DFT results

Calculations on PdPt<sub>2</sub>Ag [No. 166] with r²SCAN yield a Pd magnetic moment of 0.41 Bohr magnetons and a Pt magnetic moment of 0.13 Bohr magnetons.